Simulation summary

r2SCAN gives Mg₂Rh₅GaP₂ (space group P4/mbm) a rhodium 4d density of states at the Fermi energy per eV per rhodium atom of 0.33, a gallium 4s density of states at the Fermi energy per eV per gallium atom of 0.029, a gallium 4p density of states at the Fermi energy per eV per gallium atom of 0.25 and a phosphorus 3p density of states at the Fermi energy per eV per phosphorus atom of 0.20.